Simulation summary

Bi1 Cs1 Se2 [C2/c, monoclinic] by HSE06 => calculated least direct gap 2.37 eV
TlPbF3 [Pnma] by HSE06 => calculated band gap 4.5 eV